Calculated properties

With PBEsol, we obtain for a slab cut parallel to the (001) plane of RuMgO4 (~10 Å thick, indexed on the ordered crystal's axes, outermost O replaced by S) a magnetic moment of 0.10 Bohr magnetons per atom.
Calculations on the (100) surface of Cs2OsCl5Br (I4mm) (3.6 Å film) with HSE12s yield a magnetic moment of 0.22 Bohr magnetons per atom.
Calculations on NiCoFe2Ge8 (#71) with optB88-vdW yield a magnetic moment of 0.10 Bohr magnetons per atom.
Calculations on the NiCoFe2(11-20) surface (#160) (slab thickness = 6.2 Å) with HISS yield a magnetic moment of 2.28 Bohr magnetons per atom.